Computed values

compound, space group, method, density [g/cm³], energy above competing phases [meV/atom], cohesive energy [eV/atom]
potassium pentavanadate, P31m, DFT (r2SCAN), 3.02, -12, 5.53